Calculated properties

PBE+D3(BJ) run on ordered In0.5Ga0.5Te (space group R3m) finished: cell volume per atom = 32.3 Å3/atom
DFT (PBE) run on orthorhombic nickel monogermanide, biaxially strained by +1.6% in the (010) plane, cell otherwise fixed finished: DOS within ~0.2 eV of EF = 0.320 states/eV per atom, mean in-plane stress σ∥ (positive = tensile) = 4.306 GPa
DFT (PBEsol) run on ordered Mg0.6Cd0.4O (space group I4/mmm) finished: direction-averaged hole mass mh (harmonic mean) = 0.662 m₀
DFT (PBEsol) run on ordered Ba0.5Sr0.5HfO3 (space group P4/mmm), (001) biaxial strain, ε = +2% finished: calculated min. direct gap = 3.662 eV
DFT (r2SCAN) run on germanium(II) oxide, sheet finished: frequency of the lowest Γ-point optical mode (negative values denote imaginary frequencies) = 130.3 cm-1
DFT (r2SCAN) run on rock-salt TiC (space group Fm-3m) finished: compression modulus = 263 GPa; vs measured: bulk modulus 242.2 GPa (NaCl structure, from elastic constants)
HSE06@PBE run on pyrite-type stannic oxide, under 6 GPa pressure finished: calculated min. direct gap = 2.577 eV; vs measured: SnO2 (P42/mnm) at ambient pressure: band gap 3.6 eV (bulk)
DFT (PBEsol) run on lead zirconium nitride (PbZrN2) (space group P4/nmm) finished: average electron effective mass = 0.20 m₀
DFT (PBEsol) run on copper tin oxide (CuSnO2), sheet, uniaxial ΔL/L0 = -0.8% along the in-plane direction orthogonal to a shortest lattice vector (remark: doubtful) finished: electron work function = 5.28 eV
DFT (PBE) run on PtNi3GeSi3 (space group Pm) (remark: doubtful: it includes the strain energy of another functional's geometry) finished: E_form = -0.46 eV per atom
DFT (PBE) run on titanium niobium aluminum carbide (Ti3Nb3Al2C4) (space group P-3m1), (10-10) biaxial strain, ε = -3% finished: cell volume per atom = 12.6 Å3/atom
DFT (PBEsol) run on platinum (space group Fm-3m) finished: lattice constant a = 3.917 Å, mass density = 21.57 g/cm^3, average nearest-neighbor distance = 2.769 Å; vs measured: a = 3.92 Å (cubic), density 21450 kg/m³ (cubic, 293 K)